Computed values

Compound  Space group  System  Method  Remark  Result
TiO₂ in the rutile structure with Bi on 1 of the Ti sites and F on 1 of the O sites in 16 formula units  -  putative ground state (lowest found), stress-free, Fmm2, axes of the ideal rutile cell, a ≤ b  DFT (LDA)  not checked against measurements; the rutile cell can't hold a distortion that may lower it  lattice constant a 4.596 Å; lattice constant b 4.596 Å; lattice constant c 2.973 Å; volume per formula unit 31.39 Å³; largest deviation of a cell angle from 90° 1.1 degrees
polar orthorhombic (Pca21) HfO2 with Lu on 6.25% of the cation sites and compensating vacancies on 1.56% of the O sites  -  (111) film at +2% biaxial strain, one quasi-random Hf30Lu2O63 cell  DFT (LDA)  not checked against measurements  lattice constant a 5.227 Å; lattice constant b 5.028 Å; lattice constant c 5.057 Å
rock-salt CaO with 2 Zn for Ca in 16 formula units  -  one quasi-random cell, stress-free, space group Fmm2, pseudocubic axes a ≤ b ≤ c  r2SCAN+rVV10  not checked against measurements  lattice constant a 4.715 Å; lattice constant b 4.716 Å; lattice constant c 4.716 Å; volume per formula unit 26.21 Å³; largest deviation of a cell angle from 90° 0.1 degrees
perovskite-type CaTiO₃ in which barium replaces 1 of the calcium atoms and hafnium replaces 1 of the titanium atoms in 8 formula units  -  one special quasirandom structure, stress-free, space group P1, pseudo-cubic axes ordered a ≤ b ≤ c  DFT (LDA)  not checked against measurements  lattice constant a 3.808 Å; lattice constant b 3.837 Å; lattice constant c 3.844 Å; volume per formula unit 56.18 Å³
zinc blende GaN with Mg on 16.7% of the cation sites and Ta on 8.33% of the cation sites  -  stress-free, one quasi-random Ga36Mg8Ta4N48 cell  DFT-r2SCAN  not checked against measurements  lattice constant a 4.565 Å
Ruddlesden–Popper (RP) compound Ba₄Ti₃O₁₀  -  stress-free, space group Fmm2, the ideal Ruddlesden-Popper cell's axes a ≤ b  DFT (LDA)  this method missed its lab check  lattice constant a 3.950 Å; lattice constant b 3.950 Å; lattice constant c 28.808 Å; volume per formula unit 224.77 Å³
Ca-substituted ZnO in the layered hexagonal phase, kept flat, with Ca at 25% cation-site occupancy  -  Zn₃₆Ca₁₂O₄₈ SQS supercell, one configuration, coherent with wurtzite (0001) at +3% biaxial strain  DFT (LDA)  not checked against measurements  lattice constant a 3.423 Å; lattice constant c 4.612 Å
layered hexagonal (held flat) ZnO with Na on 4.17% of the cation sites and Y on 4.17% of the cation sites  -  stress-free, one quasi-random Zn44Na2Y2O48 cell  DFT (LDA)  not checked against measurements  lattice constant a 3.408 Å; lattice constant c 4.437 Å
Cd-substituted ZnO in the layered hexagonal phase, kept flat, with Cd at 8.33% cation-site occupancy  -  Zn₄₄Cd₄O₄₈ SQS supercell, one configuration, coherent with wurtzite (0001) at -1% biaxial strain  DFT-PBEsol  not checked against measurements  lattice constant a 3.227 Å; lattice constant c 5.196 Å
zb-GaN:Li,Ti with Li on 8.33% and Ti on 16.7% of cation sites  -  fully relaxed, single Ga₃₆Ti₈Li₄N₄₈ SQS  DFT-PBEsol  not checked against measurements  lattice constant a 4.517 Å
polar Pca2₁ phase of ZrO₂ with 6.25 cat.% La and Cl on 3.12% of anion sites  -  fully relaxed, single Zr₃₀La₂O₆₂Cl₂ SQS  DFT-PBEsol  not checked against measurements  lattice constant a 5.318 Å; lattice constant b 5.116 Å; lattice constant c 5.132 Å
perovskite-type SrHfO₃ in which sodium replaces 1 of the strontium atoms and fluorine replaces 1 of the oxygen atoms in 8 formula units  -  lowest-energy ordering sampled, stress-free Pm structure, pseudocubic axes labeled so that a ≤ b ≤ c  DFT-PBEsol  not checked against measurements  lattice constant a 4.064 Å; lattice constant b 4.070 Å; lattice constant c 4.070 Å; volume per formula unit 67.32 Å³; mean bond angle at the anions that join octahedra 156.3 degrees; largest deviation of a cell angle from 90° 0.4 degrees
tin(IV) sulfide  P-3m1  1T structure  rev-vdW-DF2  -  lattice constant a 3.687 Å; lattice constant c 5.882 Å
layered hexagonal AlN alloyed with In and Gd (8.33% and 8.33% of the cation sublattice, respectively), flat layers imposed  -  fully relaxed, single Al₄₀In₄Gd₄N₄₈ SQS  r2SCAN+rVV10  not checked against measurements  lattice constant a 3.383 Å; lattice constant c 4.360 Å
zb-GaN:Be,Hf with Be on 16.7% and Hf on 16.7% of cation sites  -  fully relaxed, single Ga₃₂Be₈Hf₈N₄₈ SQS  DFT-r2SCAN  not checked against measurements  lattice constant a 4.494 Å
Mg-substituted ZnS in the layered hexagonal phase, kept flat, with Mg at 8.33% cation-site occupancy  -  fully relaxed, single Zn₄₄Mg₄S₄₈ SQS  r2SCAN+rVV10  not checked against measurements  lattice constant a 3.966 Å; lattice constant c 5.764 Å